Simulation summary

Calculations on HfZrMn₄ (space group P6₃mc) (FM state) with DFT-PBE (remark: doubtful) yield an enthalpy of formation of -0.25 eV per atom.
With DFT-HSE06, we obtain for ZnCd₃S₄ (space group P4̄3m) a calculated band-gap energy of 2.29 eV.